r²SCAN predicts that tantalum heminitride (space group P-31m) has a magnetic moment per atom of 0.00 Bohr magnetons per atom.

r2SCAN with independent particles and G0W0's gap, at long wavelengths gives AlInO3 (space group P63/mmc) (gap: G0W0, wavelength: 589, thickness: 500) a static refractive index in the independent-particle approximation of 1.80 and an independent-particle birefringence Δn in the long-wavelength limit of 0.043.

r2SCAN+U predicts that CoNiRbF6 (space group Imma) has a magnetic moment per atom of 0.22 Bohr magnetons per atom.

diffusion Monte Carlo on cohesion (with LDA's fixed nodes) predicts that BeMgSi2P4 (space group I-4) has an E_coh (DMC) of 3.89 eV/atom.